Calculated properties

GGA-PBE run on WMoN2 (P63/mmc) finished: DOS near EF (about ±0.2 eV) = 0.357 states/eV per atom
GGA-PBEsol run on manganese aluminum(1 1 0) surface (P4/mmm, tetragonal), thickness t = 3.9 Å finished: WF = 4.6 eV
GGA-PBE run on Ga₅NP₄ (R3m, rhombohedral), point defect V(P)[0] (site 3 of 4), 30-atom simulation cell finished: average outward breathing displacement of the defect's nearest neighbours = -0.121 Å, largest displacement magnitude among host-lattice atoms = 0.222 Å
HSE06@PBE run on CuPt-ordered Ga₂PAs (R3m, rhombohedral) finished: computed smallest valence-to-conduction band gap at the same k-point = 1.488 eV; vs observed: GaP0.5As0.5 (alloy, F-43m): smallest direct gap = 2.04 eV (polycrystal, 1e+17 carriers per cm³, 300 K, electroreflectance)